Pd$_5$Sn (R32)
functional: DFT-r2SCAN
volume: 15.6 Å³ per atom

BiSb$_3$Se$_8$ (P1)
functional: r2SCAN+D3(BJ)
volume: 28.5 Å³ per atom